We ran HSE06 hybrid DFT on Si on C's site next to interstitial O in 4H-SiC [P63mc] (in its lowest form at each charge) (remark: not checked against measurements) and found that its relaxation volume of the defect with charge +2, electron chemical potential at the VBM is 16.8 Å^3, its V_rel (q = +2, EF = CBM) is 17.5 Å^3, its gradient of formation energy against tensile biaxial strain, (001) plane, charge +2, p-type limit (EF at VBM) is -394 meV/%, its strain sensitivity of the defect formation energy under [100] uniaxial tensile stress, signed minimum over orientations (q = +2, Fermi level at VBM) is -270 meV/% and its formation energy change per unit tensile strain under [100] uniaxial stress, highest value over orientations, q = +2, EF at the valence band maximum is 46 meV/%.

When a Nb dopant on a Ga site (Nb_{Ga}) in wurtzite GaN (most stable configuration of each charge state) is calculated with HSE06 hybrid DFT (remark: not checked against measurements), the relaxation volume of the defect with charge +1, electron chemical potential at the VBM is 5.9 Å^3, the V_rel (q = +1, EF = CBM) is 12.0 Å^3, the gradient of formation energy against tensile biaxial strain, (001) plane, charge +1, p-type limit (EF at VBM) is -178 meV/%, the strain sensitivity of the defect formation energy under [100] uniaxial tensile stress, signed minimum over orientations (q = +1, Fermi level at VBM) is -68 meV/% and the formation energy change per unit tensile strain under [100] uniaxial stress, highest value over orientations, q = +1, EF at the valence band maximum is -44 meV/%.

When the Sr–C complex (Sr_{Hf}–C_{O}) in ferroelectric orthorhombic HfO2 (most stable configuration of each charge state) is calculated with r2SCAN meta-GGA (remark: not checked against measurements), the relaxation volume of the defect with charge +1, electron chemical potential at the VBM is 15.8 Å^3 and the V_rel (q = +1, EF = CBM) is 17.5 Å^3.